DFT results

| Compound | Case | Theory | Remark | Result |
|---|---|---|---|---|
| gas-phase dissociation Hf(vinyl)(OMe)3 → Hf(vinyl)(OMe)2 + OCH3 | - | r2SCAN-D4//ωB97X-D3(BJ) | not checked against measurements | bond cleavage energy at 0 K 5.02 eV |
| Si0.5Ge0.5(100) with all dimers as OH–Si–Ge–H, alternating in orientation along the row | surface O atom (bonded to Si, and to Hf of the adsorbate; level with the adsorbate-free surface's top heavy atom) beside the adsorbed product of the step O-H* + HfCl4 → O-HfCl3* + HCl, adsorbed at a surface density of 0.82 × 10¹⁴ per cm² | PBEsol ΔSCF on r2SCAN+rVV10 geometries | its lab check passed, but had no case like this; one random arrangement of the alloy; the product may have lower forms | binding energy Eb of the oxygen 1s level with respect to the vacuum level of the surface without adsorbates (calibrated to one measured line) 536.18 eV |
| H_i defect in amorphous In-Zn oxide, cation ratio In:Zn = 1:1 | EF = E_CBM, μ = ½E(H2) | r2SCAN meta-GGA | a learned potential made the glass; not checked against measurements; some of its traps are shallow in r2SCAN, and may ionise in a larger cell | formation energy spread (1σ) over sites at charge -1 0.53 eV; σ(E_form) over sites (q = -1, hydride only at q = -1) 0.34 eV |
| gallium zinc oxide (amorphous, 1 Ga per 1 Zn) | Zn atom (with a share of the trapped electrons; neighbours O at 1.98, 2.00 and 2.00 Å; nearest metal Ga at 2.33 Å; 4.2 Å from the defect) at interstitial H (charge -1; as a hydroxyl; nearest metals Zn at 2.3 Å, Ga at 2.3 Å, Ga at 2.5 Å, Ga at 3.2 Å and Zn at 3.3 Å) | r2SCAN ΔSCF | not checked against measurements; a learned potential made the glass; it may ionize in a larger cell; metals trap two of the electrons, and in HSE06 such forms are almost never as stable as charge +1; includes a lasting rearrangement of the glass; without the cell's charged background, about 0.2 eV higher per unit of positive charge | ΔEB(Zn 2p) with respect to the pristine-film Zn average -0.58 eV |
| α-cristobalite SiO2(101) with 4.9 Q³ silanols/nm² | O atom (in C7H12HfNO2; bonded to H, O and Hf; donating an H bond to O) of the adsorbed product of the step O-Hf(C5H5)(NMe2)2* + H2O2 → O-Hf(C5H5)(NMe2)(OOH)* + HNMe2 (earlier: HfCp(NMe2)3 binds at O-H and loses NMe2 as HNMe2), adsorbed at a surface density of 0.61 × 10¹⁴ per cm² | HSE06 ΔSCF on r2SCAN+rVV10 geometries | not checked against measurements; the product may have lower forms; less sure, as electrons probably drifted into a level that the hole pulls down | BE(O 1s) − BE(O 1s of O bonded to H and O in gaseous H2O2) -1.94 eV |
| Ga-doped SiGe (F-43m, 2.2×10²⁰ cm⁻³, 0.926% of Si sites substituted) | ordered-alloy model without spin-orbit coupling, periodic arrangement of neutral dopant atoms, undoped bulk r2SCAN cell dimensions | LAK on r2SCAN geometries | the same calculation in HSE06 missed its lab check | conductivity effective mass of the undoped host with the same number of holes in the rigid-band model 0.304 m_0; bare plasma energy for the same number of holes in the rigid bands of the undoped host 0.991 eV |
| gas-phase dissociative electron attachment e⁻ + MoOCl(OtBu) → MoO(OtBu) + Cl⁻ | - | r2SCAN-D4//ωB97X-D3(BJ) | not checked against measurements | thermochemical threshold Eth(0 K) 0.82 eV |
| gaseous CF4 | - | PBE0-D3(BJ) | - | d(C-F), centre to ligand 1.318 Å; central C atomic charge from intrinsic atomic orbitals 1.14 e; QTAIM atomic charge q(C) at the central atom 2.59 e |
| near-interface N vacancy in SiO2/Si3N4 | distance to interface 1 = 3.1 Å, in a-Si3N4, Si coordination number 3 | HSE06 hybrid DFT | one site in one model; this method missed its lab check | Fermi level above the amorphous SiO2 VBM at which charge states 0 and -1 have equal formation energy 5.04 eV; trap level (0/-1) below EC of a-SiO2 2.43 eV |
| gaseous Ge(OEt)4 | name: tetraethoxygermane | PBE0-D3(BJ)//ωB97X-D3(BJ) | not checked against measurements; the ion is at best metastable | AEA 0.01 eV; anion VDE 2.00 eV |
| Pca2_1 HfO2 (111) slab in vacuum (3 cation layers) | without surface passivation, polar axis along [001] | r2SCAN+rVV10 | the same calculation in HSE06 missed its lab check; the k-mesh can miss a band edge | bulk-referenced IP on the positive side of the polarization 6.82 eV; ionization energy (IE) from the bulk VBM at the face with negative polarization charge 8.01 eV |
| transition state of the gas-phase ligand exchange NbBr5 + SiH3N(CH3)2 → Nb(N(CH3)2)Br4 + SiH3Br | on the singlet surface | ωB97X-D3(BJ) | - | absolute value of the imaginary frequency 134 1/cm; Σq_Hirshfeld (atoms of reactant 1) 0.07 e |
| bare Ru(0001) | bis(2,4-dimethylpentadienyl)ruthenium adsorbed, 1.01 nm² cell | RPBE//r2SCAN+rVV10 | not checked against measurements; crowded by its periodic images; the adsorbed molecule has a nearly broken bond | molecular adsorption energy (negative if bound) 0.47 eV |
| the reaction (Cp)* → cyclo[CCHCHCHCH]* + H* on N-terminated ε-TaN(10-11) | - | harmonic transition-state theory on rev-vdW-DF2 | this method missed its lab check on barriers | log10(kf/s⁻¹) at 200 °C 6.0; log10(kf/s⁻¹) at 300 °C 7.3; log10(kf/s⁻¹) at 400 °C 8.2; log10 of the reverse rate coefficient in s⁻¹ per surface site at 300 °C, for unit coverages of the reacting species 0.5 |
| Sn(NMe2)4 adsorbed on Si(100)-(2×1), with one H on each dimer atom | coverage 0.85 per nm², reacted: split into SnC6H18N3 (on Si) and C2H6N (on Si), 1 Sn-N bond opened | ωB97M-V//r2SCAN+rVV10 | not checked against measurements; other products may be lower | adsorption energy with surface reaction, referenced to the gas-phase molecule (exothermic negative) -1.40 eV |
| a-InGaZnO (In:Ga:Zn = 4:1:1) | Zn atom (bonded to 5 O; to 4 O without the defect; 3.11 Å from the defect) at interstitial H (charge -1; as H on metal; nearest metals In at 1.8 Å, In at 1.9 Å, Zn at 3.1 Å, In at 3.3 Å and Ga at 3.3 Å) | r2SCAN meta-GGA | such values missed their lab check; a learned potential made the glass; usually not the lowest form at this charge | ⁶⁷Zn NMR quadrupolar coupling parameter C_Q 33.5 MHz; EFG asymmetry parameter η 0.35 |